crystal  symmetry  system  functional  remark  result
monoclinic Rb2Ag2GeS4  C2/c  Na-for-Ag substitution (NaAg) (site 1 of 2), 1 in 8  HSE06  doubtful: it includes the strain energy of another functional's geometry  energy of substitution -1.40 eV
(100) monoclinic BaSF surface  C2/m  8.8 Å film  HSE12s  doubtful: it includes the strain energy of another functional's geometry  surface energy γ 0.64 J/m^2
L12 TiAl3  -  Cr-for-Ti substitution (CrTi), 1 in 8  HSE06  -  density of states N(E) averaged over approximately EF ± 0.4 eV 0.388 states/eV per atom; spin polarisation in the vicinity of the Fermi level -0.46 %; net magnetic moment of the simulation cell (spin only) 4.395 μ_B; maximum local spin moment 3.660 μ_B
MoCo8  I4/mmm  (001) surface, 5.2 Å film  r2SCAN  doubtful  E_vac − EF 4.42 eV
Pt2S3Se  C2/m  sheet, 2 layers  r2SCAN+D3(BJ)  -  conduction band minimum below the vacuum level 4.78 eV
6H-BaFeO3  P63/mmc  -  PBEsol+DMFT  -  maximum dynamically screened moment of a d shell in the paramagnetic state 4.500 μ_B; largest instantaneous d-electron local moment 4.555 μ_B
Ba2FeTaO6  P4/mmm  -  PBEsol  not the ground state  density of states N(E) averaged over approximately EF ± 0.4 eV 0.211 states/eV per atom; spin polarisation in the vicinity of the Fermi level -42.85 %; maximum local spin moment 3.211 μ_B
tetragonal BaSnO3  P4/mmm  under -3% of biaxial strain in the (001) plane  PBEsol  -  lattice constant a 4.001 angstrom; c lattice constant 4.206 angstrom
rhombohedral Rh3Co4  R-3m  -  r2SCAN  -  average volume per atom 12.4 Å^3/atom
tetragonal LaAu2Zn2  I4/mmm  -  PET-MAD-S 1.6 (machine-learned potential)  -  E_f -0.61 eV/atom
(10-10) hexagonal YZr3 surface  P63/mmc  11.4 Å film  PBEsol  -  calculated energy gap 0.00 eV
SnSr$_2$O$_4$  Cmce  Re replacing Sn, 1 in every 4 substituted  PBEsol  -  energy of substitution 1.53 eV